DFT results

1. HfSn2S3Se3, sheet: DFT-PBEsol directionally averaged hole effective mass (harmonic mean) 0.209 m₀
2. GeBiSbSe₄ [R3m]: rVV10 directionally averaged hole effective mass (harmonic mean) 0.461 m₀
3. CO₂ [P6₂22]: r2SCAN+D3(BJ) (remark: doubtful) directionally averaged hole effective mass (harmonic mean) 1.727 m₀
4. ordered NaBr₀.₇₅Cl₀.₂₅ [Pm3̄m]: BLYP directionally averaged hole effective mass (harmonic mean) 1.196 m₀